Relaxed structures from a DFT study of PH adsorbed on Al/Ru-terminated RuAl(110)

They can include metastable forms and reference structures, such as a clean host or a free molecule. Learned potentials proposed many of the starting structures, and made any amorphous part.

A slab (Al32HPRu32), relaxed in rev-vdW-DF2 with the first 32 atoms held:
66
Lattice="10.3674 0 0 -3.4558 9.7744 0 0 0 22.5" pbc="T T F"
Ru 0.864 1.222 6
Al 3.456 1.222 6
Ru 6.048 1.222 6
Al 8.639 1.222 6
Al 0 3.665 6
Ru 2.592 3.665 6
Al 5.184 3.665 6
Ru 7.776 3.665 6
Ru -0.864 6.109 6
Al 1.728 6.109 6
Ru 4.32 6.109 6
Al 6.912 6.109 6
Al -1.728 8.553 6
Ru 0.864 8.553 6
Al 3.456 8.553 6
Ru 6.048 8.553 6
Al 0 0 8.116
Ru 2.592 0 8.116
Al 5.184 0 8.116
Ru 7.776 0 8.116
Ru -0.864 2.444 8.116
Al 1.728 2.444 8.116
Ru 4.32 2.444 8.116
Al 6.912 2.444 8.116
Al -1.728 4.887 8.116
Ru 0.864 4.887 8.116
Al 3.456 4.887 8.116
Ru 6.048 4.887 8.116
Ru -2.592 7.331 8.116
Al 0 7.331 8.116
Ru 2.592 7.331 8.116
Al 5.184 7.331 8.116
Ru 0.863 1.227 10.21
Al 3.455 1.221 10.217
Ru 6.048 1.217 10.21
Al 8.639 1.222 10.221
Al 5.171 3.647 10.155
Al 0 3.665 10.202
Ru 2.587 3.664 10.21
Ru 7.764 3.674 10.229
Ru -0.875 6.117 10.228
Al 1.728 6.109 10.221
Ru 4.331 6.102 10.229
Ru 6.058 8.545 10.228
Al -1.715 8.571 10.155
Ru 0.869 8.553 10.21
Al 3.455 8.553 10.201
Al 6.912 6.11 10.258
Al 5.125 0.041 12.347
Al 1.785 2.402 12.348
Ru -0.827 2.462 12.307
Ru 4.359 2.502 12.288
Ru 0.859 4.845 12.307
Al -1.707 4.873 12.32
Al 5.166 7.344 12.323
Ru 2.598 7.372 12.306
Ru -0.907 9.716 12.289
Ru 4.282 9.755 12.306
Al 10.313 0.035 12.354
Al 6.964 2.408 12.354
Ru 5.99 4.805 12.399
Al 3.406 4.926 12.354
Al 0.052 7.293 12.353
Ru -2.532 7.414 12.4
P 6.923 6.102 13.935
H 6.964 6.071 15.371

A slab (Al32HPRu32), relaxed in rev-vdW-DF2 with the first 32 atoms held:
66
Lattice="10.3674 0 0 -3.4558 9.7744 0 0 0 22.5" pbc="T T F"
Ru 0.864 1.222 6
Al 3.456 1.222 6
Ru 6.048 1.222 6
Al 8.639 1.222 6
Al 0 3.665 6
Ru 2.592 3.665 6
Al 5.184 3.665 6
Ru 7.776 3.665 6
Ru -0.864 6.109 6
Al 1.728 6.109 6
Ru 4.32 6.109 6
Al 6.912 6.109 6
Al -1.728 8.553 6
Ru 0.864 8.553 6
Al 3.456 8.553 6
Ru 6.048 8.553 6
Al 0 0 8.116
Ru 2.592 0 8.116
Al 5.184 0 8.116
Ru 7.776 0 8.116
Ru -0.864 2.444 8.116
Al 1.728 2.444 8.116
Ru 4.32 2.444 8.116
Al 6.912 2.444 8.116
Al -1.728 4.887 8.116
Ru 0.864 4.887 8.116
Al 3.456 4.887 8.116
Ru 6.048 4.887 8.116
Ru -2.592 7.331 8.116
Al 0 7.331 8.116
Ru 2.592 7.331 8.116
Al 5.184 7.331 8.116
Ru 0.857 1.228 10.216
Al 3.456 1.22 10.217
Ru 6.055 1.221 10.216
Al 0.009 3.674 10.178
Ru 2.59 3.662 10.215
Al 5.178 3.67 10.197
Ru 7.778 3.659 10.216
Ru -0.862 6.109 10.209
Al 1.73 6.109 10.222
Ru 4.323 6.111 10.215
Al 6.913 6.109 10.217
Al -1.724 8.549 10.201
Al 3.45 8.541 10.18
Ru 0.864 8.551 10.21
Ru 6.04 8.556 10.218
Al 8.638 1.222 10.262
Al 6.911 2.444 12.31
Ru 4.332 2.473 12.296
Ru 0.82 4.838 12.296
Al 3.407 4.92 12.346
Ru 6.021 4.866 12.294
Ru -2.544 7.327 12.3
Al 0.051 7.293 12.345
Ru 2.623 7.388 12.298
Al -3.406 9.741 12.285
Ru -0.843 9.73 12.299
Al 5.168 0.04 12.352
Al 1.767 2.407 12.357
Ru -0.822 2.484 12.396
Al 8.593 4.889 12.351
Al 5.228 7.308 12.359
Ru 4.298 9.723 12.398
P 8.927 1.02 14.069
H 10.005 0.255 14.7
